Simulation summary

With DD-RSH-CAM, we obtain for a Zr_C center in 4H-SiC (space group P6_3mc, hexagonal) (on the 2a site with 4 Si neighbours at a mean 1.89 Å) a nearest-neighbor Zr-C distance (charge state +1) of 2.31 Å, a Zr off-site displacement, q = +1 of 0.97 Å, a nearest-neighbor Zr-Si distance (charge state 0) of 2.31 Å, a Zr off-site displacement, q = 0 of 0.99 Å, a nearest-neighbor Zr-C distance (charge state -1) of 2.30 Å and a Zr off-site displacement, q = -1 of 0.98 Å.